[DFT-PBEsol] stishovite (SiO2), under uniaxial strain of -3.6% in the [110] direction, other dimensions fixed: mean nearest-neighbour (NN) spacing = 1.752 angstrom, min. Si–1NN distance = 1.741 angstrom, d_max from Si to its first coordination shell = 1.806 angstrom
[DFT-PBEsol] GaBP2 in #156, +3.6% biaxial strain parallel to (0001), zero out-of-plane strain: mean nearest-neighbour (NN) spacing = 2.111 angstrom, min. P–1NN distance = 1.989 angstrom, d_max from P to its first coordination shell = 2.360 angstrom
[DFT-PBEsol] zinc-blende CdTe in F-43m, +1.5% biaxial strain in the (001) plane, other dimensions held: mean nearest-neighbour (NN) spacing = 2.840 angstrom, min. Te–1NN distance = 2.840 angstrom, d_max from Te to its first coordination shell = 2.840 angstrom
[DFT-PBEsol] tetragonal WBaO4: mean nearest-neighbour (NN) spacing = 1.948 angstrom, lattice parameter a = 5.613 angstrom, unit cell dimension c = 12.53 angstrom, average Ba-site bond length (8 nearest neighbors) = 2.732 angstrom; vs experiment: a = 5.64, c = 12.689 Å (tetragonal)
[DFT-PBEsol] NbZrCN in #156, in the VNbCN lattice: mean nearest-neighbour (NN) spacing = 2.113 angstrom, average Zr-site bond length (6 nearest neighbors) = 2.162 angstrom
[DFT-PBEsol] TaCu3Se4 in #215, in the Cu3VSe4 lattice: mean nearest-neighbour (NN) spacing = 2.414 angstrom, average Ta-site bond length (4 nearest neighbors) = 2.448 angstrom
[DFT-PBEsol] SrSb in #189 (remark: doubtful: the k-mesh, or the interpolation on it, may be too coarse): mean nearest-neighbour (NN) spacing = 3.209 angstrom, lattice parameter a = 8.836 angstrom, unit cell dimension c = 6.386 angstrom, average Sb-site bond length (first coordination sphere) = 3.068 angstrom
[DFT-r2SCAN] KSnP in P63/mmc, on the lattice of KZnP: mean nearest-neighbour (NN) spacing = 2.715 angstrom, average Sn-site bond length (3 nearest neighbors) = 2.344 angstrom
[DFT-r2SCAN] AlIn2P2Sb in #119, in the In2AlAs2Sb lattice: mean nearest-neighbour (NN) spacing = 2.597 angstrom, average P-site bond length (4 nearest neighbors) = 2.567 angstrom
[DFT-PBEsol] β-MoB2 in #166, +1.5% biaxial strain parallel to (0001), zero out-of-plane strain: mean nearest-neighbour (NN) spacing = 1.948 angstrom, min. Mo–1NN distance = 2.219 angstrom, d_max from Mo to its first coordination shell = 2.369 angstrom
[DFT-PBEsol] AlMo2N in #194, in the Ti2AlN lattice: mean nearest-neighbour (NN) spacing = 2.266 angstrom, average Mo-site bond length (3 nearest neighbors) = 2.102 angstrom
[DFT-PBEsol] kotulskite (PdTe), +1.5% biaxial strain parallel to (0001), zero out-of-plane strain: mean nearest-neighbour (NN) spacing = 2.809 angstrom, min. Te–1NN distance = 2.812 angstrom, d_max from Te to its first coordination shell = 2.812 angstrom
[DFT-PBEsol] RbF in Fm-3m, on the lattice of CsF: mean nearest-neighbour (NN) spacing = 2.979 angstrom, average Rb-site bond length (6 nearest neighbors) = 2.979 angstrom
[DFT-PBEsol] PdScSb in #216, in the ScNiSb lattice: mean nearest-neighbour (NN) spacing = 2.611 angstrom, average Pd-site bond length (8 nearest neighbors) = 2.611 angstrom
[DFT-PBEsol] AuTi in #129, in the TiCu lattice: mean nearest-neighbour (NN) spacing = 2.564 angstrom, average Au-site bond length (9 nearest neighbors) = 2.664 angstrom
[DFT-PBEsol] In2AlNP2 in Imm2, on the lattice of Ga2AlNP2: mean nearest-neighbour (NN) spacing = 2.151 angstrom, average In-site bond length (4 nearest neighbors) = 2.305 angstrom
[DFT-PBEsol] wurtzite ZnS, -3% biaxial strain parallel to (0001), zero out-of-plane strain: mean nearest-neighbour (NN) spacing = 2.270 angstrom, min. S–1NN distance = 2.270 angstrom, d_max from S to its first coordination shell = 2.279 angstrom
[DFT-PBEsol] WTiC2 in P-6m2, on the lattice of WMoC2: mean nearest-neighbour (NN) spacing = 2.177 angstrom, average Ti-site bond length (6 nearest neighbors) = 2.204 angstrom
[DFT-PBEsol] InSe in #225, in the InTe lattice: mean nearest-neighbour (NN) spacing = 3.080 angstrom, average Se-site bond length (6 nearest neighbors) = 3.080 angstrom
[r2SCAN+D3(BJ)] SiC in #65, +4.5% shear deformation between [010] and [100]: mean nearest-neighbour (NN) spacing = 1.621 angstrom, min. C–1NN distance = 1.370 angstrom, d_max from C to its first coordination shell = 1.370 angstrom
[DFT-PBEsol] SrGaSnH in P3m1 (remark: doubtful): mean nearest-neighbour (NN) spacing = 2.173 angstrom
[DFT-PBEsol] RuWN in #129, in the TaRuN lattice: mean nearest-neighbour (NN) spacing = 2.142 angstrom, average W-site bond length (5 nearest neighbors) = 2.167 angstrom
[DFT-PBEsol] Ni2Si in #139, in the Pt2Si lattice: mean nearest-neighbour (NN) spacing = 2.464 angstrom, average Ni-site bond length (10 nearest neighbors) = 2.691 angstrom
[DFT-PBEsol] fluorite CdF2, +2.25% biaxial strain parallel to (001), zero out-of-plane strain: mean nearest-neighbour (NN) spacing = 2.363 angstrom, min. Cd–1NN distance = 2.363 angstrom, d_max from Cd to its first coordination shell = 2.363 angstrom
[DFT-PBEsol] Cu2O in Pn-3m, +1% biaxial strain in the (001) plane, other dimensions held: mean nearest-neighbour (NN) spacing = 1.845 angstrom, min. O–1NN distance = 1.845 angstrom, d_max from O to its first coordination shell = 1.845 angstrom
[DFT-r2SCAN] CaC2-type BaO2, +4.5% shear deformation between [110] and [001]: mean nearest-neighbour (NN) spacing = 1.890 angstrom, d_max from Ba to its first coordination shell = 2.797 angstrom
[DFT-PBEsol] Ti2Cd in I4/mmm, +1.6% biaxial strain in the (001) plane, other dimensions held: mean nearest-neighbour (NN) spacing = 2.824 angstrom, min. Ti–1NN distance = 2.804 angstrom, d_max from Ti to its first coordination shell = 3.108 angstrom
[DFT-PBEsol] CoTe in #194, in the RhTe lattice: mean nearest-neighbour (NN) spacing = 2.705 angstrom, average Co-site bond length (8 nearest neighbors) = 2.728 angstrom
[DFT-PBEsol] BeS in F-43m, on the lattice of BeSe: mean nearest-neighbour (NN) spacing = 2.219 angstrom, average S-site bond length (4 nearest neighbors) = 2.219 angstrom
[DFT-PBEsol] NiB in #63, -2.4% biaxial strain parallel to (100), zero out-of-plane strain: mean nearest-neighbour (NN) spacing = 1.888 angstrom, min. B–1NN distance = 1.752 angstrom, d_max from B to its first coordination shell = 1.752 angstrom
[DFT-PBEsol] cubic antiperovskite Ca3NSb, under uniaxial strain of +1.6% in the [001] direction, other dimensions fixed: mean nearest-neighbour (NN) spacing = 2.608 angstrom, min. Ca–1NN distance = 2.402 angstrom, d_max from Ca to its first coordination shell = 2.440 angstrom
[DFT-PBEsol] bcc V, +1.5% biaxial strain parallel to (110), zero out-of-plane strain: mean nearest-neighbour (NN) spacing = 2.575 angstrom, min. V–1NN distance = 2.575 angstrom, d_max from V to its first coordination shell = 2.600 angstrom